Calculated properties

When the gas-phase proton-transfer reaction SiCl(CH3)3 + N2H4 → Si(CH3)3(NHNH2) + HCl is calculated with transition-state theory with Eckart tunneling on ωB97M-V//ωB97X-D3(BJ) (remark: this method missed its lab check on rates), the log₁₀ reaction probability per collision (100 °C, high-pressure limit) is -15.5, the log₁₀ reaction probability per collision (200 °C, high-pressure limit) is -13.4, the log₁₀ reaction probability per collision (300 °C, high-pressure limit) is -12.0 and the log₁₀ reaction probability per collision (400 °C, high-pressure limit) is -11.0.

We ran transition-state theory on r2SCAN+rVV10 on the reaction [C2H3O2]* + Mo(C6H6)2 → [C2H3O2]Mo(C6H6)* + C6H6 at a full inhibitor layer of acetic acid (bound by AcOH → C2H3O2* + ½ H2; 5.6 per nm²), less one molecule per cell, on bare TiN(100) (1.78 nm² cell, gas at 10 Pa) (remark: not checked against measurements; a structure isn't fully relaxed; from a constrained structure, not a true saddle; with estimated vibrations) and found that its log10 γ (γ = reaction probability per collision) at 250 °C is -29.0.

We ran transition-state theory with Eckart tunneling on ωB97M-V//ωB97X-D3(BJ) on the gas-phase protolysis MoCp(CO)2(NO) + HCl → MoCl(CO)2(NO) + CpH (remark: this method missed its lab check on rates) and found that its log₁₀ reaction probability per collision (100 °C, high-pressure limit) is -20.5, its log₁₀ reaction probability per collision (200 °C, high-pressure limit) is -17.2, its log₁₀ reaction probability per collision (300 °C, high-pressure limit) is -15.0 and its log₁₀ reaction probability per collision (400 °C, high-pressure limit) is -13.4.

When the reaction [C2H5O]* + MoCl5 → Cl* + [C2H5O]MoCl4 at a full inhibitor layer of ethanol (bound by EtOH → C2H5O* + ½ H2; 5.7 per nm²) on clean Ru(0001) surface (A = 1.57 nm², P = 10 Pa) is calculated with transition-state theory on optB88-vdW//r2SCAN+rVV10 (remark: not checked against measurements; a lower path may exist; from a constrained structure, not a true saddle; the products lie above the transition state; the top may be a constrained point on the way into the layer; with estimated vibrations), the log10 γ (γ = reaction probability per collision) at 400 °C is -0.7.

When the gas-phase addition Nb((CH3)3CN)(N(CH3)2)3 + SiH4 → NbH(SiH3NC(CH3)3)(N(CH3)2)3 is calculated with transition-state theory with Eckart tunneling on ωB97M-V//ωB97X-D3(BJ) (remark: not checked against measurements; may be far slower at low pressure), the log₁₀ reaction probability per collision (100 °C, high-pressure limit) is -13.9, the log₁₀ reaction probability per collision (200 °C, high-pressure limit) is -12.0, the log₁₀ reaction probability per collision (300 °C, high-pressure limit) is -10.8 and the log₁₀ reaction probability per collision (400 °C, high-pressure limit) is -9.9.

When the reaction Mo(C6H6)2 → C12H11Mo* + H* (by C-H scission) on bare TiSi2(001) in the C54 phase (A = 1.57 nm², P = 10 Pa) is calculated with transition-state theory on r2SCAN+rVV10 (remark: this method missed its lab check on sticking probabilities; a lower, reacted state exists; a structure isn't fully relaxed; the saddle may be that of another motion; the slab has a lower form), the log10 γ (γ = reaction probability per collision) at 250 °C is -9.9.

When the gas-phase ligand exchange Pt(CH2CHCH2)2 + Zn(C2H5)2 → Pt(CH2CHCH2)(C2H5) + Zn(CH2CHCH2)(C2H5) is calculated with transition-state theory with Eckart tunneling on ωB97M-V//ωB97X-D3(BJ) (remark: not checked against measurements), the log₁₀ reaction probability per collision (100 °C, high-pressure limit) is -12.1, the log₁₀ reaction probability per collision (200 °C, high-pressure limit) is -10.4, the log₁₀ reaction probability per collision (300 °C, high-pressure limit) is -9.6 and the log₁₀ reaction probability per collision (400 °C, high-pressure limit) is -9.1.

We ran transition-state theory with Eckart tunneling on ωB97M-V//ωB97X-D3(BJ) on the gas-phase abstraction Rh(Me-amd)(CO)2 + OH → Rh(CH3NC(CH2)NCH3)(CO)2 + H2O (Me-amd: N,N'-dimethylacetamidinate) (remark: not checked against measurements; overstated, as the saddle lies below the reactants) and found that its log₁₀ reaction probability per collision (100 °C, high-pressure limit) is -1.8, its log₁₀ reaction probability per collision (200 °C, high-pressure limit) is -2.6, its log₁₀ reaction probability per collision (300 °C, high-pressure limit) is -3.1 and its log₁₀ reaction probability per collision (400 °C, high-pressure limit) is -3.4.

We ran transition-state theory on r2SCAN+rVV10 on the reaction [C2H5S]* + MoCl5 → Cl* + [C2H5S]MoCl4 at a full inhibitor layer of ethanethiol (bound by EtSH → C2H5S* + ½ H2; 5.9 per nm²) on bare Mo(110) (1.54 nm² cell, gas at 10 Pa) (remark: not checked against measurements; each molecule is taken to wait as the bound ion; from a constrained structure, not a true saddle; the products lie above the transition state; the top may be a constrained point on the way into the layer; with estimated vibrations) and found that its log10 γ (γ = reaction probability per collision) at 400 °C is 0.0.

When the reaction [C2H3O2]* + Mo(C6H6)2 → [C2H3O2]Mo(C6H6)* + C6H6 at a full inhibitor layer of acetic acid (bound by AcOH + OH* → C2H3O2* + H2O; 3.4 per nm²) on amorphous SiO2 film surface with an areal OH density of 4.1/nm² (A = 1.45 nm², P = 10 Pa) is calculated with transition-state theory on optB88-vdW//r2SCAN+rVV10 (remark: not checked against measurements; a structure isn't fully relaxed; from a constrained structure, not a true saddle; one patch of a glass that a learned potential made; the slab has a lower form; with estimated vibrations), the log10 γ (γ = reaction probability per collision) at 250 °C is -14.0.

We ran transition-state theory with Eckart tunneling on ωB97M-V//ωB97X-D3(BJ) on the gas-phase ligand exchange Si(CH3)3(N(CH3)2) + Si2H6 → SiH(CH3)3 + CH3N(CH3)SiH2SiH3 (remark: not checked against measurements) and found that its log₁₀ reaction probability per collision (100 °C, high-pressure limit) is -23.7, its log₁₀ reaction probability per collision (200 °C, high-pressure limit) is -20.0, its log₁₀ reaction probability per collision (300 °C, high-pressure limit) is -17.7 and its log₁₀ reaction probability per collision (400 °C, high-pressure limit) is -16.0.

We ran transition-state theory on HSE06-D3(BJ)//r2SCAN+rVV10 on the reaction O-H* + Ru(EtCp)2 → O-Ru(EtCp)* + EtCpH (Ru(EtCp)2 = bis(ethylcyclopentadienyl)ruthenium) at a full inhibitor layer of acetic acid (bound by AcOH + OH* → C2H3O2* + H2O; 3.9 per nm²), less one molecule per cell, on amorphous Ta2O5 with 4.7 OH per nm² (1.27 nm² cell, gas at 10 Pa) (remark: not checked against measurements; no saddle was found; one patch of a glass that a learned potential made; the products lie above the transition state; the slab has a lower form; with estimated vibrations) and found that its log10 γ (γ = reaction probability per collision) at 250 °C is -11.9.

We ran transition-state theory on optB88-vdW//r2SCAN+rVV10 on the reaction Ru(PhEt)(Et-chd) → Ru(Et-chd)* + PhEt* (Ru(PhEt)(Et-chd) = (1-ethyl-1,4-cyclohexadiene)(ethylbenzene)ruthenium) on bare Pt(111) (1.07 nm² cell, gas at 10 Pa) (remark: r2SCAN+rVV10 missed its lab check on sticking probabilities; a higher saddle may lie on the way; an upper limit; its electronic state is in doubt; no saddle was found) and found that its log10 γ (γ = reaction probability per collision) at 250 °C is 0.0.

When the gas-phase silylation Pt(CH3)3Cp + Si2H6 → Pt(SiH3)(CH3)2Cp + SiH3CH3 is calculated with transition-state theory with Eckart tunneling on ωB97M-V//ωB97X-D3(BJ) (remark: not checked against measurements; part of the path wasn't followed, so the barrier may be higher), the log₁₀ reaction probability per collision (100 °C, high-pressure limit) is -26.8, the log₁₀ reaction probability per collision (200 °C, high-pressure limit) is -22.6, the log₁₀ reaction probability per collision (300 °C, high-pressure limit) is -19.8 and the log₁₀ reaction probability per collision (400 °C, high-pressure limit) is -17.8.

When the reaction [C6H5S]* + Ru(tmm)(CO)3 → [C6H5S]Ru(tmm)(CO)2* + CO (Ru(tmm)(CO)3 = tricarbonyl(trimethylenemethane)ruthenium) at a full inhibitor layer of benzenethiol (bound by PhSH + NH2* → C6H5S* + NH3; 3.4 per nm²), less one molecule per cell, on amorphous Si3N4 with 4.3 NH2 and 4.3 NH per 100 Å² of surface (A = 1.16 nm², P = 10 Pa) is calculated with transition-state theory on optB88-vdW//r2SCAN+rVV10 (remark: not checked against measurements; its edge-sharing tetrahedra may be unusually reactive; no saddle was found; one patch of a glass that a learned potential made; the products lie above the transition state; the slab has a lower form; with estimated vibrations), the log10 γ (γ = reaction probability per collision) at 250 °C is -17.7.

When the gas-phase reaction Ru(EtCp)(dmpd) + Si(OH)4 → Ru(OSi(OH)3)(EtCp) + Hdmpd (second reactant: a molecular model of a silanol, in a model with no Si-H; surface modeled: silica; Hdmpd: 2,4-dimethyl-1,3-pentadiene, dmpd: 2,4-dimethylpentadienyl) is calculated with transition-state theory with Eckart tunneling on ωB97M-V//ωB97X-D3(BJ) (remark: not checked against measurements; part of the path wasn't followed, so the barrier may be higher), the log₁₀ reaction probability per collision (100 °C, high-pressure limit) is -17.6, the log₁₀ reaction probability per collision (200 °C, high-pressure limit) is -14.6, the log₁₀ reaction probability per collision (300 °C, high-pressure limit) is -13.2 and the log₁₀ reaction probability per collision (400 °C, high-pressure limit) is -12.3.